Computed values

Within r2SCAN, Fe72Al5B23 metallic glass (remark: a learned potential made the glass; this method failed its lab check) is found to have a phonon contribution to the thermal conductivity at 300 K of 0.87 W/(m·K).

Within r2SCAN, Fe56Y20B24 metallic glass (remark: a learned potential made the glass; this method failed its lab check) is found to have a phonon contribution to the thermal conductivity at 300 K of 0.54 W/(m·K).

amorphous Fe66Co19P15 was studied in r2SCAN (remark: a learned potential made the glass; this method failed its lab check), where its phonon contribution to the thermal conductivity at 300 K equals 0.92 W/(m·K).

Within r2SCAN, Co70W14B16 metallic glass (remark: a learned potential made the glass; this method failed its lab check) is found to have a phonon contribution to the thermal conductivity at 300 K of 0.72 W/(m·K).